Calculated properties

## amorphous HfO2 surface with an OH density of 6.7 nm⁻², (cyclopentadienyl)indium adsorbed on a full inhibitor layer of (dimethylamino)trimethylsilane (bound by SiMe3(NMe2) + H* → SiC3H9* + C2H7N; 2.5 per nm²), in-plane cell area 1.19 nm²
r2SCAN+rVV10 results
remark: one patch of a glass that a learned potential made
minimum interatomic distance between In of the adsorbed molecule and H of the inhibitor layer: 2.97 Å
precursor In height relative to the top of the undisturbed layer (highest heavy atom): -0.4 Å
net molecular charge in the adsorbed state (Bader partitioning): 0.05 e